[r2SCAN meta-GGA] AlCuTi (11-20) surface (No. 187), slab thickness = 6.3 Å: DOS within ~0.2 eV of EF = 0.912 states/eV per atom
[DFT (PBEsol)] Ga3In2As4Sb (No. 119): V/N = 26.0 Å3/atom
[optB88-vdW] Mo5V3N8 (No. 164): DOS within ~0.4 eV of EF = 0.497 states/eV per atom
[HLE17] cubic calcium metasilicate perovskite, Sr substitutional on Ca (SrCa), 25% Sr doping: theoretical maximum gap around the Fermi energy = 4.050 eV, theoretical HOMO-LUMO gap = 4.050 eV
[HSE06 hybrid DFT] zinc-blende ZnSe, Ir substitutional on Zn (IrZn), substitution level 1/16 (remark: doubtful: it includes the strain energy of another functional's geometry): substitution energy E_sub = 3.25 eV
[DFT (PBEsol)] Ni2HfSi2 (No. 139), Zn substitutional on Si (ZnSi), substitution level 1/10: substitution energy E_sub = 1.69 eV
[HISS] InAl2N3 (Imm2): theoretical Eg (direct) = 3.852 eV
[DFT (PBEsol)] Mo2Co3NiSi6 (Pm): DOS within ~0.4 eV of EF = 0.448 states/eV per atom, mixing energy relative to MoNi2Si3 and MoCo2Si3 in the R3m structure = 7.830 meV per atom
[HSE06 hybrid DFT] AlGaNiRu (No. 47): enthalpy of formation = -0.72 eV atom⁻¹
[DFT-LDA] CuTiZr (1 0 0) surface (No. 129), slab thickness = 4.6 Å (remark: doubtful: it includes the strain energy of another functional's geometry): surface energy = 2.24 J/m²
[r2SCAN meta-GGA] RhIr4 (No. 166): a-axis length = 2.712 Å, c-axis lattice parameter = 33.21 Å
[MACE-MPA-0 (machine-learned potential)] Pt8Fe (No. 139): stiffness matrix element C44 = 96.77 GPa, Poisson's ratio (Voigt–Reuss–Hill average) = 0.368, longitudinal sound speed in the polycrystalline material = 4.245 km s⁻¹, polycrystalline transverse sound velocity = 1.941 km s⁻¹, Debye temperature derived from elastic moduli = 262.2 K
[WC] K3SiF7 (P4/mbm), neutral F vacancy (3-fold site), 44-atom cell, from the pure elements (remark: doubtful: it includes the strain energy of another functional's geometry): energy of formation = 6.29 eV
[DFT (PBEsol)] Al2Co3Mo (No. 123): V/N = 11.6 Å3/atom
[r2SCAN+rVV10] ReSeTe (1 1 0) surface (No. 216), slab thickness = 9.0 Å: work function Φ = 5.03 eV
[DFT (PBEsol)] TiTaGe (I4/mmm), Nb substituting for Ta, 1 in 10: substitution energy E_sub = -0.18 eV
[r2SCAN meta-GGA] PdRh6Ir (No. 123): a-axis length = 3.813 Å, c-axis lattice parameter = 7.656 Å
[HSE06 hybrid DFT] Sr2P (No. 166) (remark: doubtful: it includes the strain energy of another functional's geometry): enthalpy of formation = -0.95 eV atom⁻¹
[r2SCAN meta-GGA] BaAsF (Cmcm), (001) surface, 6.5 Å film: theoretical Eg (direct) = 0.180 eV
[r2SCAN meta-GGA] Sc6Ge2PTe3 (C2/m), neutral Te vacancy (site 1 of 2), 36-atom cell: average nearest-neighbor outward relaxation at the defect site = 0.009 Å, maximum host-atom displacement = 0.046 Å
[DFT (PBEsol)] BiBa4P (No. 123): DOS within ~0.4 eV of EF = 0.720 states/eV per atom
[HSE06 hybrid DFT] AcLaS4, (010) film, about 8 Å thick (on the ordered crystal's own axes): ionization potential = 4.93 eV
[r2SCAN+D3(BJ)] Pt2VS4Te2 (No. 12), 2D form, 2 monolayers (remark: doubtful: the cells may differ in a second way, such as a distortion that only some of them made, so their differences needn't come from the stated change): work function Φ = 5.17 eV
[r2SCAN+rVV10] V3Cr4 (R3m), (11-20) surface, 10.1 Å film: theoretical energy gap = 0.00 eV